Pca2₁ ZrO<sub>2</sub> with 6.25% Er on cation sites, compensated by vacancies on 1.56% of O sites, (001) layer strained biaxially by -2%, random alloy modelled by a single Zr<sub>30</sub>Er<sub>2</sub>O<sub>63</sub> SQS, no domain walls, long axis as 1 and polarization direction as 3, fluorite taken as the nonpolar reference by DFT-LDA (remark: not checked against measurements) => elastic modulus C44 82 GPa, elastic modulus C55 86 GPa, elastic modulus C66 128 GPa
amorphous indium gallium oxide with an atomic In:Ga ratio of 1:2, O atom (bonded to 2 In and 1 Ga; 2.60 Å from the defect) at interstitial H (charge -1; as H on metal; nearest metals In at 1.9 Å, In at 1.9 Å, Ga at 2.7 Å, Ga at 2.8 Å and Ga at 3.3 Å) by r²SCAN (remark: not checked against measurements; a learned potential made the glass; usually not the lowest form at this charge; without the cell's charged background, about 0.2 eV higher per unit of positive charge; with the core hole its sign may differ) => initial-state chemical shift of the O 1s binding energy from its mean in the defect-free film -0.47 eV, initial-state O 1s core-level binding energy shift relative to the same atom in the defect-free structure -0.11 eV
GaN (gallium nitride), interstitial Ni, minimum-energy configuration at every charge state by HSE (remark: not checked against measurements) => minimum eigenvalue of the elastic dipole tensor P(q = +2), electron chemical potential at the VBM (positive for a defect that expands the host) 6.2 eV, intermediate principal component of the defect elastic dipole in charge state +2, Fermi energy at the valence-band maximum, positive for a defect that expands the host 15.5 eV, maximum eigenvalue of the elastic dipole tensor P<sub>ij</sub> for q = +2 and E<sub>F</sub> = E<sub>VBM</sub> (positive = expansive) 15.5 eV
near-interface N dangling bond with two Si back bonds for Si<sub>3</sub>N<sub>4</sub> on polar-oriented GaN, a-Si<sub>3</sub>N<sub>4</sub>/GaN(000-1) N-face, interface 2, 3.4 Å into the a-Si<sub>3</sub>N<sub>4</sub> by TASK (remark: one site in one model; shallow levels aren't counted; the defect moves or rebonds away from this site) => preferred charge state in the p-type limit (Fermi level at the GaN VBM) 1 e, charge state with the lowest formation energy for E<sub>F</sub> at the CBM of GaN -1 e
glassy GeS<sub>2</sub>, reaction S-S + HF → S-F + H-S of one molecule with one S-S bond, at one 2.06 Å bond picked for a low transition state, with the attacked S bonded to 2 S, and the leaving S to 1 S and 1 Ge at an angle of 96° to the bond by transition-state theory on r2SCAN+rVV10 (remark: not checked against measurements; a learned potential made the glass; other bonds change too; no tunnelling or back reaction) => log₁₀(k<sub>0</sub>/s⁻¹) at 900 °C, with the zero-point term absorbed into the prefactor k<sub>0</sub> 11.6
pair of neutral Zr and Hg atoms in vacuum, lowest-energy electronic state found by scalar-relativistic r2SCAN => energy of the HOMO with the atoms 0.8 Å apart -3.71 eV, energy of the HOMO with the atoms 0.9 Å apart -3.60 eV, energy of the HOMO with the atoms 1 Å apart -2.65 eV, energy of the HOMO with the atoms 1.1 Å apart -2.91 eV, energy of the HOMO with the atoms 1.2 Å apart -3.14 eV, energy of the HOMO with the atoms 1.3 Å apart -3.27 eV
ZnSe (zinc selenide), F replacing Se, chemical potentials referenced to the elemental phases by HSE (remark: not checked against measurements) => midgap formation energy -1.15 eV, stable charge state q at midgap E<sub>F</sub> 1 e, E<sub>form</sub> at the VBM (q = +1) -2.36 eV, E<sub>form</sub> at the VBM (q = -1) 1.81 eV
a single Al adatom on bare TiN(100) by rev-vdW-DF2 (remark: the same calculation in r2SCAN+rVV10 missed its lab check on metal adatoms) => adatom adsorption energy, E<sub>ads</sub> = E(slab+atom) − E(slab) − E(atom) -2.610 eV
amorphous Al<sub>2</sub>O<sub>3</sub> with 7.2 OH/nm², reaction [C6H5O]* + MoO2Cl2 → Cl* + [C6H5O]MoO2Cl at a full inhibitor layer of phenol (bound by phenol + OH* → C6H5O* + H2O; 3.6 per nm²), lateral cell area: 1.11 nm² by r2SCAN+rVV10 (remark: not checked against measurements; one patch of a glass that a learned potential made; the slab has a lower form) => reaction energy including product desorption, relative to the separated reactants 0.62 eV
amorphous In-Ga-Zn oxide (In:Ga:Zn = 1:1:2), O atom (bonded to 1 Ga and 3 Zn; 2.91 Å from the defect) at interstitial H (charge -1; as H on metal; nearest metals Zn at 1.7 Å, In at 1.9 Å, Zn at 2.3 Å, Zn at 2.9 Å and Ga at 3.1 Å) by r²SCAN (remark: such values missed their lab check; a learned potential made the glass; usually not the lowest form at this charge; includes a lasting rearrangement of the glass; the sign means little, as η is near 1) => C_Q(¹⁷O) -1.18 MHz, η (EFG) 0.92
gas-phase reaction Y(iPr-fmd)3 → Y(iPr-fmd)2 + iPr-fmd, iPr-fmd: N,N'-diisopropylformamidinato by ωB97M(2)//PBE0-D3(BJ) (remark: not checked against measurements; the functionals disagree widely) => bond strength as the dissociation enthalpy at T = 298 K 514.7 kJ/mol
4H-silicon carbide [P6<sub>3</sub>mc], Se replacing C, 4H, C h-site, charge state 0, isotropic average by PBEsol (partly with r2SCAN force constants) + T-matrix and Boltzmann transport (remark: the same calculation in r2SCAN missed its lab check; from a small supercell, whose images affect the defect strongly) => defect concentration n<sub>d</sub> that lowers κ<sub>L</sub> by 10% at 300 K 1.5e+18 cm⁻³, defect concentration n<sub>d</sub> that lowers κ<sub>L</sub> by 50% at 300 K 3.8e+19 cm⁻³